First-principles data

Ca-Au-Sn compound Ca3Au2Sn2 (space group C2/m, monoclinic); r2SCAN; calculated electronic band gap Eg with SOC included: 0.00 eV
Sc5RhZn4 (space group P4/mmm); r2SCAN; optical absorption per unit volume of a small spherical particle in water between 400 and 700 nm: 19 μm²/μm³; optical absorption per unit volume of a small spherical particle in water between 700 and 1350 nm: 8.1 μm²/μm³
mercury indium thorium bromide HgIn2ThBr6 (space group P1, triclinic); r2SCAN+rVV10; dNN(Hg–In): 2.76 Å; dNN(Th–Br): 2.80 Å
LiTiCoSi (space group F-43m); HSE06; calculated VBM–CBM gap: 1.99 eV